Simulation summary

| crystal | space group | theory | calculated E_g [eV] |
|---|---|---|---|
| C4H8N2Te4 | C2/m | HSE06+D3(BJ) | 0.00 |